First-principles data

compound  functional  valence offset (film less substrate) [eV]  conduction offset (film less substrate) [eV]
cubic Mg₂Ge(110)/trigonal CuScS₂(11-20)  r2SCAN+rVV10 with HSE06 band edges  1.23  -0.197
cubic PtP₂(100)/tetragonal Ba₂ZnN₂(001)  r2SCAN+rVV10 with HSE06 band edges  0.00276  0.576
orthorhombic SrH₂(001)/tetragonal BaTiO₃(100)  r2SCAN+rVV10 with HSE06 band edges  2.26  3.18
rhombohedral InSe(0001)/rhombohedral CdCl₂(0001)  r2SCAN+rVV10 with HSE06 band edges  3.22  -0.514
monoclinic MgV₂O₆(001)/cubic InP(110)  r2SCAN+rVV10 with HSE06 band edges  -2.05  0.547
orthorhombic AlInN₂(010) [wurtzite (10-10)]/rhombohedral Al₂O₃(01-12)  r2SCAN+rVV10 with HSE06 band edges  2.04  -3.64
benitoite-type BaTiSi₃O₉(11-20)/tetragonal SnO₂(101)  r2SCAN+rVV10 with HSE06 band edges  -0.655  1.56
P63/mmc MoTe2(0001) on Pnma ThS2(100)  r2SCAN+rVV10 with HSE06 band edges  1.41  0.967